First-principles data

P63/mmc Ta3AlC2(0001) on Fd-3m CoCr2O4(111) by r²SCAN+rVV10 → shortest nearest-neighbour distance across the interface 2.04 Å, interface dipole (ID) 0.597 eV
FeNi3(111) grown on Ti(0001) by r²SCAN+rVV10 → shortest nearest-neighbour distance across the interface 2.36 Å
Re(10-10) grown on Te3SeO8(001) by r²SCAN+rVV10 → shortest nearest-neighbour distance across the interface 1.71 Å, interface dipole (ID) -1.14 eV
Pm-3m TmAu(110) on F-43m ScPdSb(110) by r²SCAN+rVV10 → shortest nearest-neighbour distance across the interface 2.79 Å, interface dipole (ID) -0.544 eV
LaRh2(100) grown on Li2O(111), coincidence cell 2 by r²SCAN+rVV10 → shortest nearest-neighbour distance across the interface 2.33 Å, interface dipole (ID) 1.23 eV
Ti3AlN(100) grown on NaInSe2(10-14) by r²SCAN+rVV10 → shortest nearest-neighbour distance across the interface 2.68 Å, interface dipole (ID) 0.149 eV
AlAs(110) grown on BaAu2P4(001) by r²SCAN+rVV10 → shortest nearest-neighbour distance across the interface 2.34 Å
HoHg(100) grown on V2O5(001) by r²SCAN+rVV10 → shortest nearest-neighbour distance across the interface 2.23 Å, interface dipole (ID) -3.76 eV
P63/mcm Ti5Si3(10-10) on Fd-3m Gd2Ti2O7(110) by r²SCAN+rVV10 → shortest nearest-neighbour distance across the interface 1.97 Å, interface dipole (ID) 1.18 eV
ZrB12(100) grown on Cs2Se3(010) by r²SCAN+rVV10 → shortest nearest-neighbour distance across the interface 2.09 Å, interface dipole (ID) 2.05 eV
NbSe3(10-2) grown on RbNdS2(0001) by r²SCAN+rVV10 → shortest nearest-neighbour distance across the interface 3.40 Å, interface dipole (ID) 2.76 eV
Ag(100) grown on K3OI(100) by r²SCAN+rVV10 → shortest nearest-neighbour distance across the interface 2.28 Å, interface dipole (ID) 2.71 eV
P-6m2 MoP(10-10) on I-4 BPO4(100), fit 2 by r²SCAN+rVV10 → shortest nearest-neighbour distance across the interface 2.91 Å, interface dipole (ID) 0.0808 eV
Pm-3m YbIn(110) on I41/amd TiO2(101) by r²SCAN+rVV10 → shortest nearest-neighbour distance across the interface 2.16 Å, interface dipole (ID) -1.39 eV
Nb3Sn(100) grown on CuAlTe2(001) by r²SCAN+rVV10 → shortest nearest-neighbour distance across the interface 2.63 Å
AlB2-type YSi2(11-20) grown on SiO2(001) [I-42d] by r²SCAN+rVV10 → shortest nearest-neighbour distance across the interface 1.70 Å
HfTe3(001) grown on MgCl2(0001) by r²SCAN+rVV10 → shortest nearest-neighbour distance across the interface 3.74 Å, interface dipole (ID) 0.0810 eV
AuSn(10-10) grown on CaIn2P2(0001) by r²SCAN+rVV10 → shortest nearest-neighbour distance across the interface 2.74 Å, interface dipole (ID) -0.270 eV
Au(111) grown on ferroelectric orthorhombic HfO2(100), coincidence cell 4 by r²SCAN+rVV10 → shortest nearest-neighbour distance across the interface 2.36 Å, interface dipole (ID) 0.311 eV
Ti3Al(0001) grown on MoSe2(0001) by r²SCAN+rVV10 → shortest nearest-neighbour distance across the interface 2.51 Å, interface dipole (ID) -0.284 eV
NiSi(111) grown on SrIn2O4(100), coincidence cell 2 by r²SCAN+rVV10 → shortest nearest-neighbour distance across the interface 1.65 Å, interface dipole (ID) 0.842 eV
TiN(100) grown on Bi2Te3(0001) by r²SCAN+rVV10 → shortest nearest-neighbour distance across the interface 3.07 Å, interface dipole (ID) -1.24 eV
ScSi(010) grown on PbTi3O7(100) by r²SCAN+rVV10 → shortest nearest-neighbour distance across the interface 1.99 Å, interface dipole (ID) -0.318 eV
Ag(110) grown on MnTe(0001) by r²SCAN+rVV10 → shortest nearest-neighbour distance across the interface 2.85 Å, interface dipole (ID) -1.09 eV
ScGe(001) grown on Ba3In2O6(001) by r²SCAN+rVV10 → shortest nearest-neighbour distance across the interface 1.93 Å, interface dipole (ID) 1.38 eV
Ag(100) grown on PrOBr(001) by r²SCAN+rVV10 → shortest nearest-neighbour distance across the interface 3.19 Å, interface dipole (ID) 0.491 eV
ScPt3(100) grown on BP(100), coincidence cell 2 by r²SCAN+rVV10 → shortest nearest-neighbour distance across the interface 2.17 Å
TiN(100) grown on Cu2HgGeS4(110) by r²SCAN+rVV10 → shortest nearest-neighbour distance across the interface 1.96 Å, interface dipole (ID) -2.68 eV
MgB2(0001) grown on hexagonal CdS(10-10) by r²SCAN+rVV10 → shortest nearest-neighbour distance across the interface 2.52 Å, interface dipole (ID) 0.0303 eV
Pb(100) grown on TeO3(11-20), coincidence cell 2 by r²SCAN+rVV10 → shortest nearest-neighbour distance across the interface 2.19 Å, interface dipole (ID) -4.11 eV
Fm-3m Au(111) on Ibam SiS2(010) by r²SCAN+rVV10 → shortest nearest-neighbour distance across the interface 3.03 Å, interface dipole (ID) 0.856 eV
Mo5Si3(101) grown on ScAl3N4(010) [wurtzite (11-20)] by r²SCAN+rVV10 → shortest nearest-neighbour distance across the interface 1.77 Å, interface dipole (ID) 1.38 eV